DFT results

With r²SCAN, we obtain for AlNi (space group Pm-3m, cubic) (pulled along [100] under a steady isostatic pressure of 4 GPa, otherwise free to deform, stress and strain zeroed after pressurization) (remark: past the first instability in r2SCAN) a length of the most stretched Ni–Ni bond at 70% tensile strain of 4.828 Å.
With GGA-PBEsol, we obtain for Ni (space group Fm-3m, cubic) (fully relaxed (001)[100] shear deformation) an interatomic distance of the Ni-Ni neighbours stretched most by the load at 0% strain in shear of 2.450 Å, an interatomic distance of the Ni-Ni neighbours stretched most by the load at 1.4% strain in shear of 2.468 Å, an interatomic distance of the Ni-Ni neighbours stretched most by the load at 3.5% strain in shear of 2.498 Å, an interatomic distance of the Ni-Ni neighbours stretched most by the load at 7% strain in shear of 2.557 Å, an interatomic distance of the Ni-Ni neighbours stretched most by the load at 10.5% strain in shear of 2.627 Å and an interatomic distance of the Ni-Ni neighbours stretched most by the load at 12.2% strain in shear of 2.668 Å.
Calculations on NiSi (space group Pnma) (MnP-type structure, axes b < a < c, in tension along [101], other stresses relaxed) with r²SCAN (remark: past the peak, where the crystal may have given way) yield a length of the most stretched Ni–Ni bond at 4.1% tensile strain of 2.743 Å.